r2SCAN+rVV10 gives EtOH adsorbed on bare NiAl(110) (coverage 1.08 per nm², intact) a d_min(O_ads-Al_surf) of 1.98 Å and a largest adsorption-induced change in C-O bond length of 0.034 Å.

CCSD(T)//ωB97X-D3(BJ) predicts that the VO + F channel of gas-phase VOF dissociation (remark: not checked against measurements; some of this molecule's thresholds have a large triples correction) has a bond dissociation energy at 0 K of 5.74 eV.

HSE predicts that Cr at an interstitial site in β-gallia (remark: a lower state may be missing; this method missed its lab check on levels) has a zero-phonon line (ZPL) for electron capture at q = +4 of 3.33 eV, a lattice relaxation energy for electron capture by the +4 charge state of 1.04 eV, a mean phonon energy of the q → q − 1 electron-capture transition with q = +4 of 87 meV, a configuration-coordinate crossing-point barrier for electron capture by the +4 charge state of 1.26 eV, a luminescence band maximum for radiative capture of an electron by the defect with charge +4 of 2.29 eV and a 300 K emission peak width (FWHM) for capture of a CBM electron by the +4 charge state of 0.73 eV.

r2SCAN-D4//ωB97X-D3(BJ) gives the reactant complex of the gas-phase reaction Si(CH3)2(N(CH3)2)2 + HOSiH2OSiH2OH → Si(CH3)2(N(CH3)2)(OSiH2OSiH2OH) + HN(CH3)2 (singlet; second reactant: a molecular model of a pair of neighbouring silanols; surface modeled: silica) (remark: not checked against measurements) a ΔH_298 with respect to the isolated reactants of -66.9 kJ mol⁻¹.

LAK on r2SCAN geometries predicts that an O atom (bonded to 2 In and 2 Zn; 2.93 Å from the defect) at interstitial H (charge +1; as a hydroxyl; nearest metals Zn at 2.3 Å, In at 2.6 Å, In at 2.7 Å, In at 2.8 Å and In at 2.9 Å) in amorphous oxide with a metal composition of In:Ga:Zn = 5:1:3 (remark: such values missed their lab check; a learned potential made the glass) has a C_Q (e²qQ/h) of ¹⁷O of 0.92 MHz.

rev-vdW-DF2 predicts that Hacac adsorbed on Ru(0001) (Hacac: acetylacetone (enol)) has a change in zero-point vibrational energy (ZPVE) upon adsorption of -0.03 eV, a net Bader charge of the adsorbate of -0.66 e, a change in work function due to adsorption of one adsorbate per 1.02 nm² of -0.79 eV and a highest unscaled harmonic adsorbate frequency ω_max of 3032 cm-1.

rev-vdW-DF2 gives Al_4 cluster on the clean m-HfO2(-111) surface (lowest-energy geometry found, no chemical reaction with the support) (remark: the same calculation in r2SCAN+rVV10 missed its lab check; rests on an intact structure that is metastable against reacting with the surface) a binding energy per atom relative to isolated adatoms (positive = bound) of 0.44 eV and a ΔE for detaching one adatom to infinite separation on the surface of 0.89 eV.

DD-RSH-CAM predicts that P substituting for W in tungstenite (tungsten disulphide) in P6_3/mmc (remark: this method missed its lab check) has a (0/-1) CTL above the VBM of 0.35 eV and a (0/-1) CTL below the CBM of 1.27 eV.

r2SCAN with semicore states gives an In atom (bonded to 5 O at 2.09 to 2.25 Å) in amorphous InGaZnO4 (defect-free, quenched sample 2) (remark: such values missed their lab check, which had only other elements; a learned potential made the glass) a ¹¹⁵In C_Q of 338 MHz.

r2SCAN+rVV10 gives a short-circuited TiN(111)/AlN(0001)/TiN(111) capacitor with a wurtzite film and Ti-terminated electrodes (8 cation planes thick, rock-salt TiN strained to fit the film, abrupt single-domain model, at the interface that the polarization points away from) (remark: not checked against measurements) an areal density of N(film)–Ti(electrode) contacts of 12.0 per nm², a min. contact length (film N to electrode Ti) of 2.03 Å, an average N(film)–Ti(electrode) contact distance of 2.03 Å, an areal density of Al(film)–Ti(electrode) contacts of 36.0 per nm², a min. contact length (film Al to electrode Ti) of 3.17 Å and an average Al(film)–Ti(electrode) contact distance of 3.17 Å.

DD-PBE0 on r2SCAN geometries gives an interstitial Cd solute atom in hydrogenated amorphous silicon carbonitride SiCN:H (39% H) (q = +1, midgap Fermi level, mean over the most stable site in each supercell) (remark: not checked against measurements; the glass is a bond-switching model; the glass settled further in some cells) a solution energy (atomic Cd reference) of 1.36 eV.

LDA predicts that perovskite SrTiO3 with 1 Ti replaced by Sc and 1 O by F in a supercell of 8 formula units (minimum-energy configuration among those sampled, fully optimized, Cm symmetry, a ≤ b ≤ c in pseudocubic notation) (remark: not checked against measurements; omits the quantum motion that keeps real SrTiO3 non-polar; includes local shifts around the defects) has an average a-axis polar displacement of titanium atoms of 0.062 Å, a b component of the average Ti polar displacement of 0.016 Å and an average polar shift of Ti in the c direction of 0.016 Å.

rev-vdW-DF2 predicts that Ni(CO) on Ni-terminated δ-Ni2Si(100), indexed with b < a < c (remark: this method missed its lab check) has a formation energy ΔEf with respect to solid nickel and gaseous CH4, H2O and H2 of 0.94 eV.

TASK predicts that a Si dangling bond (backed by three Si, a centre of the Pb family) near the interface of SiO2/Si(001) (model 2) (at a depth of 1.1 Å in the Si from interface 1) (remark: one site in one model; the same calculation in HSE06 failed its lab check) has an ε(0/-1) − E_VBM, Si of 0.81 eV.

r2SCAN-D4//ωB97X-D3(BJ) predicts that the capture of a free electron by vapor-phase GeF2(OH) with dissociation to GeF2⁻ + OH (remark: not checked against measurements) has a thermochemical threshold at 0 K of 1.19 eV.

GGA-PBEsol gives ZrO2 (polar orthorhombic Pca2₁) doped with Ni on 6.25% of the cation sublattice and charge-balanced by vacancies on 3.12% of O sites (zero stress, one Zr30Ni2O62 SQS supercell, coherent switching path through the t-phase) (remark: the same calculation in r2SCAN+rVV10 missed its lab check; real films switch at far lower fields) a forward intrinsic coercive field (maximum-slope estimate from the switching path) of 7.6 MV/cm and a backward-switching intrinsic Ec, from the steepest gradient of the energy–polarization path of 7.2 MV/cm.